Computed values

BN (F-43m), Y migration by the vacancy mechanism, path: the lowest for long-range travel, on B's site, paired with a vacancy of B, charge -3 by DFT-PBEsol (remark: not checked against measurements) → activation barrier for hopping 4.51 eV, migration volume (positive if pressure raises the barrier) 0.9 Å^3, dE_m/dε for in-plane biaxial strain, (001) plane (ε > 0 in tension, min. over orientations) -147 meV/%, strain derivative of the migration barrier for biaxial strain in the (001) plane (tensile positive), maximum over orientations 196 meV/%, lower limit over orientations of the slope of hopping barrier versus tensile strain, uniaxial loading along [110] -224 meV/%, highest change in migration barrier per unit tensile strain over all orientations, uniaxial stress along [110] 223 meV/%
amorphous HfO2 on amorphous SiO2, O atom (bonded to 1 O at 1.45 Å and 3 Hf at 2.19 to 2.27 Å; bonded to the added O; 3.0 Å into the amorphous HfO2 from the interface) at interstitial O (charge 0; 3.4 Å into the amorphous HfO2 from the interface) in a stack by HSE06 ΔSCF (remark: atoms' shifts narrowly missed their lab check; one small model of the interface) → O 1s CLS vs. mean BE inside defect-free a-HfO2 2.76 eV
amorphous In-Ga-Zn oxide (In:Ga:Zn = 3:1:1), In atom (bonded to 5 O; 3.53 Å from the defect) at an O vacancy (charge +2; the missing O was bonded to 3 In and 1 Zn; nearest metals In at 2.5 Å, In at 2.6 Å, Zn at 2.7 Å, In at 2.9 Å and In at 3.4 Å) by HSE06 on r2SCAN geometries (remark: such values missed their lab check, which had only other elements; a learned potential made the glass) → ¹¹⁵In quadrupolar coupling constant C_Q 120 MHz
TiSi (Pnma), tungsten at an interstitial site by PBEsol on r2SCAN geometries (remark: not checked against measurements; it pushes an atom of Si off its site) → heat of solution of W from bulk tungsten 5.72 eV
amorphous InGaZnO_x (In/Ga/Zn molar ratio 10/1/1), In atom (bonded to 6 O; to 5 O without the defect; 2.84 Å from the defect) at an O vacancy holding two H (charge +2; as one H on metal and a hydroxyl; the missing O was bonded to 2 In and 1 Ga; nearest metals Ga at 1.8 Å, In at 2.0 Å, In at 2.3 Å, In at 3.2 Å and In at 3.5 Å) by DFT-r2SCAN (remark: not checked against measurements; a learned potential made the glass; without the cell's charged background, about 0.2 eV higher per unit of positive charge; with the core hole its sign may differ) → initial-state In 1s core-level binding energy shift relative to the In average in the defect-free film 0.59 eV, initial-state chemical shift of the In 1s XPS binding energy from the same atom's defect-free value 0.41 eV
the reaction SiH4* → SiH3* + H* on Si-terminated tetragonal WSi2(112) precovered with 14.5 O per nm², 1.24 nm² cell by harmonic transition-state theory on r2SCAN+rVV10//rev-vdW-DF2 (remark: the same calculation in rev-vdW-DF2 missed its lab check on clean surfaces' barriers; the surface itself rearranges; the layer rearranges into a lower form than its reference; the layer has a lower arrangement that the search missed; the barrier may be too high, as the path starts above the reactants' lowest state; the layer rearranges into a higher form than its reference, and a lower one may exist; may include a further rebuilding of the surface) → base-10 logarithm of the per-site reverse rate constant in s⁻¹ at 300 °C and unit coverages -9.8
rutile SnO2, substitutional cadmium on the tin site, charge -1, spin 1/2, about C2h symmetry, nucleus: Sn with 6 O at 1.98 to 2.08 Å, 3.89 Å from the atom with the most spin, mean of 2 alike by DFT-HSE06 (remark: the isotropic part lacks core polarization) → isotropic ¹¹⁹Sn hyperfine coupling constant A_iso 32.8 MHz, anisotropic ¹¹⁹Sn hyperfine coupling constant b (A∥ = a + 2b) -0.30 MHz
Al3Ir (P6_3/mmc), defect pair of oxygen at an interstitial site and an aluminum-site vacancy, vacancy on the 2b Al site by RPBE + defect scattering theory (remark: not checked against measurements; the lattice has imaginary phonons in one or more functionals; may not be converged with the cell's size; less reliable, as a host atom has left its site; may depend on the cell's size) → direction-averaged residual resistivity per atomic percent in the dilute limit 33.2 μΩ cm per at.%